Within vdW-DF, Pt2Pd2GeSi3 [Pm, No. 6] is found to have an average DOS within approximately ±0.2 eV of the Fermi level of 0.285 states/eV per atom.
Within PW91, Au2AgSn [Amm2] (+4.5% uniaxial strain along [001]) is found to have an average DOS within approximately ±0.2 eV of the Fermi level of 0.282 states/eV per atom.
Within GGA-PBE, titanium nitride [Fm-3m, No. 225] (at the lattice parameters of ScN) is found to have an average DOS within approximately ±0.2 eV of the Fermi level of 0.559 states/eV per atom, a Fermi velocity averaged over the Fermi surface of 5.642 10⁵ m/s, a VRH shear modulus G of 99.93 GPa, an isotropic Young's modulus in the Voigt–Reuss–Hill (VRH) scheme of 231.7 GPa, a C11 of 203.8 GPa and a C12 of 68.14 GPa. As measured, unstrained TiN (NaCl type, Fm-3m) has a Young's modulus of 390 GPa. As measured, unstrained TiN (cubic, Fm-3m) has a shear modulus of 192 GPa.
Within GGA-PBEsol, BiRuO3 [R3c, No. 161] (uniaxial strain ∥ [0001]: -4.5%, transverse dimensions constant) is found to have an average DOS within approximately ±0.2 eV of the Fermi level of 0.537 states/eV per atom, a strain energy of 20.84 meV per atom and a σ (uniaxial, tension positive) of -13.25 GPa.
Within SCAN, gallium arsenide [P4/mmm, No. 123] (remark: doubtful) is found to have an average DOS within approximately ±0.2 eV of the Fermi level of 0.440 states/eV per atom and a Fermi velocity averaged over the Fermi surface of 10.21 10⁵ m/s.
WNbO4 [P-6m2] was studied in vdW-DF2, where its average DOS within approximately ±0.2 eV of the Fermi level equals 0.429 states/eV per atom.
MnCoNi [P3m1, No. 156] ((0001)-plane biaxial strain: -1.5%) was studied in DFT-LDA, where its average DOS within approximately ±0.2 eV of the Fermi level equals 1.645 states/eV per atom, its Fermi velocity averaged over the Fermi surface equals 2.601 10⁵ m/s and its largest local magnetic moment (spin contribution) equals 0.000 μ_B.
Within rev-vdW-DF2, SrSiN2 [P-6m2, No. 187] is found to have an average DOS within approximately ±0.2 eV of the Fermi level of 0.522 states/eV per atom and a Fermi velocity averaged over the Fermi surface of 4.723 10⁵ m/s.
SnSeTe [P63mc] was studied in rev-vdW-DF2, where its average DOS within approximately ±0.2 eV of the Fermi level equals 0.621 states/eV per atom.
Within PBE+D3(BJ), NbSnS3Se [P3m1, No. 156] (at the lattice parameters of VSnS3Se) is found to have an average DOS within approximately ±0.2 eV of the Fermi level of 0.407 states/eV per atom.
Within PBE+D3, 2H-silver is found to have an average DOS within approximately ±0.2 eV of the Fermi level of 0.287 states/eV per atom and a structural energy difference ΔE relative to the fcc phase of 2.75 meV per atom.
Within DFT-LDA, CuInSi [I4mm, No. 107] is found to have an average DOS within approximately ±0.2 eV of the Fermi level of 0.414 states/eV per atom.